| crystal | symmetry | method | formation enthalpy [eV/atom] |
|---|---|---|---|
| AgAuNi2Sb4 | P2/m, No. 10 | PET-OMat-S (machine-learned potential) | -0.15 |